3C-silicon carbide (space group F4̄3m) by GFN1-xTB (tight binding) => energy of mixing from C and Si in the Fd-3m structure 27.48 meV/atom
cubic CSi₇ (space group P4̄3m) by PET-OMat-S (machine-learned potential) => energy of mixing from C and Si in the Fd-3m structure 160.9 meV/atom
tetragonal CSi₃ (space group P4̄m2) by DFT (PBEsol) (remark: doubtful: the cell and its end members may not have kept one structure) => energy of mixing from C and Si in the Fd-3m structure 244.1 meV/atom
tetragonal C₃Si (space group P4̄m2) by PET-OMAD-S (machine-learned potential) (remark: doubtful: the cell and its end members may not have kept one structure) => energy of mixing from C and Si in the Fd-3m structure 392.2 meV/atom
Si3C5 (space group P-43m) by DFT (r2SCAN) => energy of mixing from C and Si in the Fd-3m structure 101.7 meV/atom